DFT results

(10-10) wurtzite cadmium telluride surface (#186), film thickness 7.9 Å
functional: PW91
remark: doubtful: it includes the strain energy of another functional's geometry
γ_surf: 0.2 J/m^2